Computed values

| Formula | Space group | Theory | Result |
|---|---|---|---|
| AgPuTiS4 | Imma | DFT (r2SCAN) | electron occupation of the 4d subshell per silver atom 9.8; silver 4d band centre (filled states only, Fermi level at zero) -4.03 eV; electron occupation of the 6d subshell per plutonium atom 2.2; electron occupation of the 5f subshell per plutonium atom 5.3; plutonium 5f band centre (filled states only, Fermi level at zero) -1.12 eV; electron occupation of the 3d subshell per titanium atom 2.6 |
| LaRh2O5 | Pnma | DFT (r2SCAN) | average partial charge on lanthanum by Bader partitioning 2.18 e; average partial charge on rhodium by Bader partitioning 1.48 e; average partial charge on oxygen by Bader partitioning -1.03 e |
| CrRuRh6 | P4/mmm | DFT (r2SCAN) | DOS at E_F 0.93 per eV per atom |
| MgZnSeS | P3m1 | DFT (r2SCAN) | B/G 2.63; longitudinal sound velocity 5.04 km s⁻¹; v_t 2.53 km s⁻¹; mean sound velocity v_m 2.84 km s⁻¹; Θ_D 298 K; glass limit of κ_lat 0.70 W m-1 K-1 |
| Sc2CrSbO8 | Cmmm | r²SCAN+U | electron occupation of the 5p subshell per antimony atom 1.0; normalized first moment of the occupied Sb 5p projected density of states about the VBM -4.94 eV; electron occupation of the 2p subshell per oxygen atom 4.9; normalized first moment of the occupied O 2p projected density of states about the VBM -2.73 eV |
| CaAuBr4 | P2_1/c | r²SCAN+rVV10 | electron mass 30° off the [101] direction 4.4 m_e; conduction-band effective mass along b 17 m_e; electron mass 12° off the [10−1] direction 22 m_e |
| InGa3As4 | P-43m | r²SCAN+rVV10 | mean Bader atomic volume of indium 22.2 Å^3; mean Bader atomic volume of gallium 16.9 Å^3; mean Bader atomic volume of arsenic 29.5 Å^3 |
| Bi2IrS4Br | C2/m | hybrid DFT (HSE06) | calculated direct gap E_g^dir 2.20 eV; calculated band gap in the presence of spin-orbit coupling 1.33 eV; calculated lowest direct bandgap including spin-orbit interaction 1.75 eV |
| Sc2NiAs2 | P6_3mc | DFT (r2SCAN) | electron occupation of the 3d subshell per scandium atom 1.9; scandium 3d band centre (filled states only, Fermi level at zero) -3.08 eV; electron occupation of the 3d subshell per nickel atom 8.9; nickel 3d band centre (filled states only, Fermi level at zero) -2.51 eV; electron occupation of the 4s subshell per arsenic atom 1.6; arsenic 4s band centre (filled states only, Fermi level at zero) -11.94 eV |
| SbF5 (antimony pentafluoride) | C2/c | r²SCAN+rVV10 | single-crystal elastic constant C46 -0.6 GPa |
| NbV5Mo4 | P4/mmm | DFT (r2SCAN) | shear modulus 44.7 GPa; tensile modulus 126 GPa; Poisson's ratio 0.41; calculated density 8.34 g/cc; hydrostatic bulk modulus 220 GPa; elastic anisotropy index Aᵁ 2.7 |
| C14H30N8O4Pt | P-1 | r²SCAN+rVV10 | electron effective mass for density of states calculations 3.3 m_e; effective conduction band density of states (300 K) 1.5e+20 per cm³; energy separation between the two lowest conduction bands 0.51 eV; hole effective mass m_h* 18 m_e; hole density-of-states effective mass 14 m_e; effective DOS N_v (T = 300 K) 1.4e+21 per cm³ |
| Sc3Au | Immm | DFT (r2SCAN) | ε′(633 nm) -2.4; imaginary permittivity ε″ at 633 nm 13 |
| Zr3Pd4P4 | Pm | DFT (r2SCAN) | imaginary part of the interband dielectric function at 0.5 eV 18; imaginary part of the interband dielectric function at 0.75 eV 22; imaginary part of the interband dielectric function at 1 eV 26; imaginary part of the interband dielectric function at 1.25 eV 24; imaginary part of the interband dielectric function at 1.5 eV 25; imaginary part of the interband dielectric function at 2 eV 22 |
| C14H12Cl6Si2 | P-1 | r²SCAN+rVV10 | C–H nearest-neighbor distance 1.08 angstrom; C–C nearest-neighbor distance 1.39 angstrom; Si–C nearest-neighbor distance 1.88 angstrom; Si–Cl nearest-neighbor distance 2.04 angstrom |
| FePdPt2 | R3m | DFT (r2SCAN) | Fe–Pt nearest-neighbor distance 2.62 angstrom; Pd–Pd nearest-neighbor distance 2.75 angstrom |
| Hf2Co3Ga | P6_3/mmc | DFT (r2SCAN) | Drude plasma energy ħΩ_p 2.02 eV; v_F,rms 2.63 ×10⁵ m/s; product of resistivity and mean free path 34.2 ×10⁻¹⁶ Ω m²; minimum plasma energy ħω_p 1.49 eV; maximum plasma frequency 2.79 eV; resistivity–mean free path product along the best axis 19.6 ×10⁻¹⁶ Ω m² |
| CaPt2GaSn | P4/nmm | DFT (r2SCAN) | L* value 82; CIELAB red-green coordinate a* 2; CIE 1976 b* coordinate 13; C* (CIELAB color) 13 |
| C30H40CoN6 | P-1 | r²SCAN+rVV10 | distance to the convex hull 121 meV per atom; cohesive energy of the solid 4.74 eV per atom; calculated density 1.34 g/cc |
| KV4O8 | C2/m | r²SCAN+U shifted to the HSE06 gap | RI at 589 nm (along b) 2.23; n (λ = 589 nm, E at 19° to a) 2.29; n (λ = 589 nm, E at 20° to c) 2.92 |
| LiGa2SnBr5 | Cmc2_1 | r²SCAN+rVV10 | electron occupation of the 4p subshell per bromine atom 5.4; normalized first moment of the occupied Br 4p projected density of states about the VBM -2.38 eV |
| C16H10ClNO2 | P-1 | r²SCAN+rVV10 shifted to the HSE06 gap | n (λ = 589 nm, E at 23° to a) 1.60; n (λ = 589 nm, E at 51° to c) 2.10; n (λ = 589 nm, E at 41° to c) 2.18 |
| C7H4INO4 | P21/c | r²SCAN+rVV10 | distance to the convex hull 450 meV per atom; cohesive energy of the solid 4.98 eV per atom; calculated density 2.44 g/cc; DFT+SOC formation energy -0.214 eV per atom |
| MgZr2Rh2 | P4/mbm | DFT (r2SCAN) | product of resistivity and electron mean free path along the least favourable axis 19.9 ×10⁻¹⁶ Ω m² |